* Al2Ca (space group Fd-3m): RPBE + defect scattering theory (remark: not checked against measurements; this defect holds the excess only above a site fraction of about 9e-08 at 400 °C) Δρ_0 per at.% excess Ca, Ca_Al antisite-compensated, dilute limit 15.6 micro-ohm cm